scalar-relativistic r2SCAN predicts that an isolated pair of neutral Zr and La atoms (lowest electronic state found, positive if the La end is positive) has a permanent dipole moment (PDM) at R = 1.4 Å of 1.10 D, a permanent dipole moment (PDM) at R = 1.5 Å of 1.20 D, a permanent dipole moment (PDM) at R = 1.6 Å of 1.09 D, a permanent dipole moment (PDM) at R = 1.8 Å of 0.75 D, a permanent dipole moment (PDM) at R = 2 Å of 1.20 D and a permanent dipole moment (PDM) at R = 2.2 Å of 3.44 D.

r2SCAN+rVV10 predicts that Cl2 adsorbate on hexagonal La2O3(0001) bearing 10.0 OH per nm² from hydroxylation (coverage 0.83 per nm², reacted: split into 2 × Cl (on La), 1 Cl-Cl bond opened) (remark: not checked against measurements; one of several forms of this termination; the surface is metastable, as it has a lower form; other products may be lower) has a ΔE_ads, reactive, from the gas phase (exothermic < 0) of -2.17 eV.

TASK gives a Si vacancy near the interface of HfO2/SiO2 on Si0.75Ge0.25(001) strained to Si (1.7 Å into the Si0.75Ge0.25 from interface 1, the upper (001) face of Si0.75Ge0.25 against SiO2, at a site bonded to 1 Ge + 3 Si) (remark: one site in one model; a nearby site is lower; a lower state of another sort isn't counted; includes a wider rearrangement of the stack; not converged with the cell's size; the same calculation in HSE06 missed its lab check) a U_eff = E(q+1) + E(q−1) − 2E(q) at q = -1 of 0.61 eV.

HSE06 predicts that a Si dangling bond (backed by one Ge, one O and one Si) near the interface of HfO2/SiO2 on Si0.5Ge0.5(001) strained to Si (0.4 Å into the Si0.5Ge0.5 from interface 4, the lower (001) face of Si0.5Ge0.5 against SiO2, total charge 0, reaction: Si-H → bare Si + H in a nearby bond) (remark: one path at one site in one model; the bonds that change differ from those named; this method missed its lab check) has a forward energy barrier of 2.83 eV, a backward barrier of 1.00 eV and an EFS − EIS of 1.82 eV.

r²SCAN predicts that Ta at the [1-100](11-23) STGB in hcp Ru (tilt axis [1-100], boundary plane (11-23)) (Ru substitutional site, 1.7 Å off the boundary plane, 1 solute/0.83 nm²) (remark: this method missed its lab check) has a solute binding energy relative to a substitutional site in bulk Ru, negative if bound of -0.32 eV.

HSE06 gives diffusion of interstitial Al in gallium phosphide (path: the lowest for long-range travel, charge +1) (remark: not checked against measurements) an Em of 1.28 eV.

HSE06 + one-dimensional multiphonon theory predicts that F substituting for O complexed with an interstitial H atom in m-hafnium oxide (at the O site with 3 Hf neighbors (average distance 2.08 Å), spin moment 1 μB in the +1 charge state and 0 μB in the 0 charge state, with the +1 charge state in a metastable structure) (remark: one charge is never the lowest (negative U); one vibration describes it poorly; the host also self-traps holes; such values missed their lab check badly, and real capture can be far faster) has a hole capture cross section by direct multiphonon emission at room temperature for the defect in charge state 0 of 1.6e-16 cm², a hole capture cross section by direct multiphonon emission at 150 K for the defect in charge state 0 of 1.8e-16 cm², a hole capture cross section by direct multiphonon emission at 450 K for the defect in charge state 0 of 1.7e-16 cm², a direct multiphonon hole capture coefficient at room temperature for the defect in charge state 0 of 1e-09 cm³/s and a thermal activation energy of σp near 300 K, hole capture by the defect in charge state 0 of 0.00 eV.

G0W0 from r2SCAN + r2SCAN relaxation energies predicts that Ti on Zr's site in ZrO2 in Pca21 (remark: less sure for a partly filled d or f shell; the host's gap may be too narrow; not converged with the cell's size; not checked against measurements) has a (−1/0) thermodynamic transition level above the valence band edge of 3.94 eV.

harmonic transition-state theory on rev-vdW-DF2 gives the dissociation step *CCN → *CN + *C on the (211) facet of Rh (remark: this method missed its lab check on barriers) a log10 kf(200 °C) in s⁻¹ of 4.8, a log10 kf(300 °C) in s⁻¹ of 6.2, a log10 kf(400 °C) in s⁻¹ of 7.2 and a log10 kb (s⁻¹ per site, unit coverages) at 300 °C of -3.5.

HSE06 on r2SCAN geometries predicts that the I3 (T2) stacking fault on (0001) in ZnS in P63mc (remark: not checked against measurements) has a fault energy per unit area of -7.1 mJ/m².

r²SCAN predicts that P21/c Hf0.5Zr0.5O2 (stress-free, Hf16Zr16O64 SQS supercell, one configuration) has a smallest of the three pseudocubic lattice parameters of 5.133 Å, a middle pseudocubic lattice parameter of 5.203 Å and a longest pseudocubic lattice parameter of 5.312 Å.

r2SCAN with semicore states gives a Ga atom (bonded to 4 O at 1.85 to 1.87 Å) in non-crystalline In–Ga–Zn oxide with [In]:[Ga]:[Zn] = 1:2:1 (sample 3, generated by quenching, no defect introduced) (remark: such values missed their lab check; a learned potential made the glass; the sign means little, as η is near 1) a C_Q (e²qQ/h) of ⁷¹Ga of 13.6 MHz.

LDA gives polar o-ZrO2 co-doped with cation-site Ta (3.12%) and anion-site N (1.56%) (stress-free, Zr31TaO63N SQS supercell, one configuration) (remark: not checked against measurements) an a of 5.210 Å, a b-axis length of 5.011 Å and a cell length c of 5.029 Å.

CCSD(T)//ωB97X-D3(BJ) predicts that the gas-phase dissociative ionization e⁻ + SO2Cl2 → SO2Cl⁺ + Cl + 2 e⁻ (remark: not checked against measurements) has a thermodynamic energy threshold E_thr at 0 K of 12.39 eV.

HSE06//r2SCAN+rVV10 gives the reaction 1/2 H2(g) → H(surface) on diamond(100)(2×1) + 23.7 H/nm², adsorbed on the bare symmetric-dimer surface (1.01 nm² supercell) (remark: r2SCAN+rVV10 missed its lab check on metals; a rebuilt layer, which a real surface needn't reach; r2SCAN+rVV10's magnetism here may be an artefact) a mean reaction energy between zero coverage and this coverage of -1.36 eV and an incremental reaction energy, averaged from 19.8 per nm² up to this coverage of -0.19 eV.

r2SCAN+rVV10 gives vacancy-compensated Zn-doped zinc-blende Al0.75Sc0.25N (6.25% of cation sites substituted, 2.08% of N sites vacant) (stress-free, Al33Sc12Zn3N47 SQS supercell, one configuration) (remark: not checked against measurements) an a of 4.498 Å.

PBEsol gives TaN(001)/a-Al2O3/TaN(001) stack with 4.8 excess O nm⁻² and an interstitial N (in the outermost atomic layer of the electrode at interface 1, areal density 8.0×10¹³ cm⁻²) (remark: one site in one model) a net Bader charge of the N atom of -1.39 e.

rev-vdW-DF2 predicts that the reaction Ir(C2H4)2(acac)* + O* → Ir(CH3C(O)CC(CH3)O)(C2H4)2* + OH* on Ir(211) (acac: acetylacetonate) has a stretched C-H bond length in the TS geometry (bond breaking) of 1.50 Å, a forming H-O bond distance at the TS of 1.14 Å, an absolute value of the transition-state imaginary frequency, frozen slab of 957 cm⁻¹, a net adsorbate charge at the transition state from Bader analysis of -0.62 e and a ZPE(TS) − ZPE(reactant state) of -0.11 eV.

r2SCAN on HSE06 geometries predicts that Zn substituting for Si in beta-silicon nitride (charge 0, spin 1, about Cs symmetry, nucleus: N with 3 Si at 1.73 to 1.76 Å, 2.84 Å from the atom with the most spin, mean of 2 alike) has a CQ(¹⁴N) of -1.53 MHz and a Voronoi atomic spin population ρ of 0.083 electrons.

ωB97M-V/SMD//B3LYP-D4 predicts that the aqueous cleavage of the Si-O bond of Si(CH3)3-OSi(OH)3 (a cluster model of a silylated oxide or low-k film) by HF2⁻ with NH4⁺ (3 more waters included explicitly, 1 mol dm⁻³ etchant with its components already associated, proceeds directly with no adduct) (remark: this method missed its lab check) has an electronic energy of the pre-reaction complex with respect to the separated reactants of -52.9 kJ/mol, an electronic energy of the transition state relative to the separated reactants (Si-F forms, Si-O breaks and H transfer) of 29.3 kJ/mol and an electronic energy of the product complex relative to the isolated reactants of -53.2 kJ/mol.

LC-ωPBE-D3(BJ)/SMD//B3LYP-D4 with no outer waters gives [Zn(H2O)6]²⁺(aq) + CH5N(aq) ⇌ [Zn(CH5N)(H2O)5]²⁺(aq) + H2O (ligand, in any protonation state: methylamine) (remark: the same calculation in ωB97M-V/SMD missed its lab check; the method's mean absolute error on like measurements is 8.8 log units) a lg K for complex formation at 25 °C of 4.4.

r²SCAN gives Na substituting for Ce in ceria (CeO2) (remark: the spin is unsure) an unpaired electron count at charge +1 of 2, an unpaired electron count at charge 0 of 1, an unpaired electron count at charge -3 of 0.0, a μ_Na in the PAW sphere at defect charge state q = +1 of 0.00 μ_B and a μ_Na in the PAW sphere at defect charge state q = 0 of 0.00 μ_B.

r2SCAN ΔSCF predicts that S on Si's site next to interstitial N in diamond cubic Si in Fd-3m (charge +1, atom: N with 3 Si at 1.71 to 1.76 Å, part of the defect) (remark: such values missed their lab check; one k-point can split like atoms by about 0.3 eV) has a N 1s XPS chemical shift vs. N on the Si site (q = -1) of -0.17 eV, an initial-state component of the N 1s XPS chemical shift, referenced to nitrogen substituting for silicon in the -1 charge state of -0.50 eV and a final-state contribution to the N 1s core-level shift relative to N on the Si site in charge state -1 of 0.33 eV.

DD-PBE0 predicts that Cl_O in amorphous In-Ga-Zn-O (In:Ga:Zn = 1:1:2) (averaged across sites) (remark: a learned potential made the glass; not checked against measurements) has a ΔE_rxn of O vacancy filling (½Cl2 reference, charge +2 → +1, EF = EC, negative when favored) of -2.74 eV.